{"compound": "amorphous As28Te65Se7", "method": "r²SCAN with HSE06's shift", "remark": "a learned potential made the glass; this method failed a lab check: Tauc gap, between like materials", "calculated Tauc gap [eV]": 0.694}
{"compound": "amorphous 71ZnO–29In2O3 (mol%)", "method": "r²SCAN with HSE06's shift", "remark": "a learned potential made the glass", "refractive index at 633 nm": 2.150}
{"compound": "amorphous 36.1Al2O3–63.9SiO2 (mol%)", "method": "r²SCAN+rVV10", "remark": "a learned potential made the glass", "density [g/cm³]": 2.658, "Young's modulus [GPa]": 96.4, "mean coordination of the cations": 4.19, "mean bond length [Å]": 1.719, "formation energy [eV/atom]": -3.05}
{"compound": "amorphous Si63Al37 oxynitride with 12% N", "method": "r²SCAN with HSE06's shift", "remark": "a learned potential made the glass", "calculated Tauc gap [eV]": 5.92, "refractive index at 633 nm": 1.614}
{"compound": "amorphous Sn40Zn37Mg23 oxide", "method": "r²SCAN+rVV10", "remark": "a learned potential made the glass", "density [g/cm³]": 5.703, "Young's modulus [GPa]": 117, "mean coordination of the cations": 5.10, "mean bond length [Å]": 2.040, "formation energy [eV/atom]": -1.93}
{"compound": "a-Si0.69Ca0.31O0.432N0.839", "method": "r²SCAN with HSE06's shift", "remark": "a learned potential made the glass", "calculated Tauc gap [eV]": 4.97, "refractive index at 633 nm": 1.902}
{"compound": "amorphous 80.2SiO2–15.6P2O5–4.2La2O3 (mol%)", "method": "r²SCAN with HSE06's shift", "remark": "a learned potential made the glass", "refractive index at 633 nm": 1.525}
{"compound": "amorphous 78SnO2–22Ga2O3 (mol%)", "method": "r²SCAN with HSE06's shift", "remark": "a learned potential made the glass", "refractive index at 633 nm": 2.019}
{"compound": "amorphous 21.2In2O3–42.4SnO2–36.4SiO2 (mol%)", "method": "r²SCAN+rVV10", "remark": "a learned potential made the glass", "density [g/cm³]": 5.494, "Young's modulus [GPa]": 103, "mean coordination of the cations": 5.27, "mean bond length [Å]": 2.003, "formation energy [eV/atom]": -2.12}
{"compound": "a-Sb40Se47S13", "method": "r²SCAN with HSE06's shift", "remark": "a learned potential made the glass; this method failed a lab check: Tauc gap, between like materials", "calculated Tauc gap [eV]": 1.45}
{"compound": "a-Ge11Se66Te23", "method": "r²SCAN with HSE06's shift", "remark": "a learned potential made the glass", "refractive index at 1550 nm": 3.110}
{"compound": "a-Ge41As26Se20Te13", "method": "r²SCAN+rVV10", "remark": "a learned potential made the glass", "density [g/cm³]": 5.013, "Young's modulus [GPa]": 33.5, "mean coordination": 3.07, "mean bond length [Å]": 2.506, "formation energy [eV/atom]": 0.0130}
{"compound": "amorphous 39Al2O3–41.2SiO2–8.1Li2O–11.8SrO (mol%)", "method": "r²SCAN with HSE06's shift", "remark": "a learned potential made the glass", "calculated Tauc gap [eV]": 6.12, "refractive index at 633 nm": 1.584}
{"compound": "amorphous Ta42Sc36Hf22 oxide", "method": "r²SCAN+rVV10", "remark": "a learned potential made the glass", "density [g/cm³]": 7.115, "Young's modulus [GPa]": 120, "mean coordination of the cations": 6.04, "mean bond length [Å]": 2.058, "formation energy [eV/atom]": -3.44}
{"compound": "amorphous 48GeO2–52TeO2 (mol%)", "method": "r2SCAN meta-GGA", "remark": "a learned potential made the glass", "static dielectric constant": 12.6}
{"compound": "amorphous 95.8HfO2–4.2La2O3 (mol%)", "method": "r²SCAN+rVV10", "remark": "a learned potential made the glass", "density [g/cm³]": 9.317, "Young's modulus [GPa]": 151, "mean coordination of the cations": 6.67, "mean bond length [Å]": 2.151, "formation energy [eV/atom]": -3.74}
{"compound": "amorphous 25.8Al2O3–32.7TiO2–28.9HfO2–12.6MgO (mol%)", "method": "r²SCAN with HSE06's shift", "remark": "a learned potential made the glass", "calculated Tauc gap [eV]": 4.37, "refractive index at 633 nm": 2.000}
{"compound": "amorphous 90.1SiO2–9.9Y2O3 (mol%)", "method": "a learned potential", "density [g/cm³]": 2.675, "number density [atoms/nm³]": 67.36, "mean coordination of the cations": 4.369}
{"compound": "Fe57B35Ta8 amorphous alloy", "method": "r2SCAN meta-GGA", "remark": "a learned potential made the glass", "density [g/cm³]": 8.358, "mean coordination": 11.7, "mean bond length [Å]": 2.412, "formation energy [eV/atom]": -0.0584}
{"compound": "amorphous 60GeO2–14.7SiO2–5.3La2O3–20TeO2 (mol%)", "method": "r²SCAN with HSE06's shift", "remark": "a learned potential made the glass", "calculated Tauc gap [eV]": 4.55, "refractive index at 633 nm": 1.793}
{"compound": "amorphous 84.4ZrO2–15.6Y2O3 (mol%)", "method": "r2SCAN meta-GGA", "remark": "a learned potential made the glass", "static dielectric constant": 22.5}
{"compound": "a-Si54N31C15 (mass density 2.881 g cm⁻³)", "method": "r2SCAN meta-GGA", "remark": "a learned potential made the glass", "static dielectric constant": 12.5}
{"compound": "a-Sb17Se74Te9", "method": "r2SCAN meta-GGA", "remark": "a learned potential made the glass", "static dielectric constant": 18.5}
{"compound": "amorphous 77.8SnO2–11.1In2O3–11.1ZnO (mol%)", "method": "r2SCAN meta-GGA", "remark": "a learned potential made the glass", "static dielectric constant": 15.1}